Simulation summary

Calculations on MnMo$_{2}$Re (No. 216) with AM05 (remark: not the ground state) yield a net spin moment of 0.50 μB per atom.
With optB88-vdW, we obtain for Ga2AlP3 (P3m1) (on the lattice of Ga2AlAs3) a theoretical band gap of 0.90 eV.
With r2SCAN+rVV10, we obtain for BaCaSnZn (No. 216) an E$_{f}$ of -0.51 eV per atom.
Calculations on AlBiSe$_{3}$ (No. 160) with HSE06+D3 yield a theoretical direct band gap of 1.490 eV.
Calculations on AlAsGa$_{2}$P$_{2}$ (No. 164) with r2SCAN meta-GGA yield a mean density of states in a window of roughly ±0.2 eV centred on E$_{F}$ of 0.390 states/eV per atom.
With HSE06+D3, we obtain for γ-H$_{4}$IN a lowest q = 0 optical phonon frequency ν$_{opt}$ (minus sign if imaginary) of 52.72 cm^-1.
With r2SCAN meta-GGA, we obtain for AlAs$_{3}$Ga$_{3}$P (No. 25) ((001) plane strained biaxially by -1.5%) a lowest q = 0 optical phonon frequency ν$_{opt}$ (minus sign if imaginary) of 72.00 cm^-1, an ε$_{∞}$ (isotropic average) of 9.986 and a static refractive index n(0) averaged over directions of 3.160.
Calculations on TiNbRu2 (Fm-3m) with SCAN (remark: doubtful: it includes the strain energy of another functional's geometry) yield an E$_{f}$ of -0.61 eV per atom.
Calculations on Heusler MnCo2Si (Fm-3m) (+4.5% biaxial strain in the (110) plane, other dimensions held) with r2SCAN meta-GGA yield a mean nearest-neighbor separation of 2.450 Å, a shortest Co–neighbor distance in the first coordination shell of 2.444 Å and a longest Co–X distance (X = first-shell neighbor) of 2.537 Å.
With DD-RSH-CAM, we obtain for HgKRbSe (No. 119) a theoretical band gap of 2.96 eV.
With HSE06 hybrid DFT, we obtain for NiLi3 (P4/mmm) (on the lattice of NiAu3) a mean density of states in a window of roughly ±0.2 eV centred on E$_{F}$ of 0.343 states/eV per atom and an average electron speed at the Fermi level of 7.500 10⁵ m/s.
With optPBE-vdW, we obtain for Al$_{2}$Co (No. 139) an E$_{f}$ of -0.42 eV per atom.